Calculated properties

Formula; Case; Theory; Remark; Result
Ni(Me-amd)2/SiH₂I₂ thermal ALD of NiSi on Ni/Si-terminated NiSi(010) (b < a < c setting); doses: 10 Pa for 2 s then 100 Pa for 10 s, with 5 s purges, Me-amd: N,N'-dimethylacetamidinate; a mean-field microkinetic model on r²SCAN+rVV10//rev-vdW-DF2 (worse than guessing on published processes); "this model missed its lab check; growth from the precursor alone may be false; the precursor already loosens a ligand as it lands; the model has no sink for the precursor's carbon, so any that stays limits growth; some by-products' volatility is assumed; saturation is unsure, as dense layers rebuild the surface; unlimited, CVD-like growth from an endless supply of gas, off the film's composition, with solid Si3N4 favoured"; "net Ni GPC at 400 °C 250 atoms/nm²; net Si GPC at 400 °C 66 atoms/nm²"
thermal ALD of Ni on Ni(111) from Ni(tmeda)Cl2, then CH3CH2I, then H2; doses: 10 Pa for 2 s then 100 Pa for 10 s then 100 Pa for 10 s, with 5 s purges, tmeda: tetramethylethylenediamine; a mean-field microkinetic model on RPBE//rev-vdW-DF2 (worse than guessing on published processes); "this model missed its lab check; the model has no sink for the precursor's carbon, so any that stays limits growth; the precursor may be bound too weakly, as this method favours another spin; unlimited, CVD-like growth from an endless supply of gas, with solid C favoured"; net Ni GPC at 400 °C 2.0 atoms/nm²